| compound | symmetry | case | theory | remark | result |
|---|---|---|---|---|---|
| quartz-type GeO2 | - | Ti(i), in the lowest form on its migration path | DD-r2SCAN | not checked against measurements | relaxation volume (charge +2, Fermi level at the valence band top) 18.9 Å³; relaxation volume (charge +2, Fermi level at the conduction band bottom) 34.1 Å³ |
| tetragonal TiAl3 | I4/mmm | Rh impurity, rich limits set by the pure elements or spontaneous vacancies, ignoring other compounds | PBEsol on r2SCAN geometries | the same calculation in r2SCAN missed its lab check; this route is in doubt | equilibrium activation energy of diffusion by Al vacancies, from its most stable site (Ti-rich) 2.84 eV; equilibrium activation energy of diffusion by Al vacancies, from its most stable site (Al-rich) 4.87 eV |
| CdF2(111) | - | reaction Cd(acac)2* → Cd vacancy + Cd(acac)2(g) at a top Cd atom (originally bonded to 7 F), 1.50 nm² cell | RPBE//r2SCAN+rVV10 | not checked against measurements | desorption energy of the etch product -0.12 eV |
| a-In-Ga-O (In:Ga = 1:5) containing an O_i defect | - | - | HSE06 (relaxed in HSE06) | a learned potential made the glass; not checked against measurements; it may sooner change its charge at most sites; a lower hop is often missed | standard deviation over sites of the lowest single-hop barrier (charge 0, the O-O bond passes to another pair of O) 0.17 eV |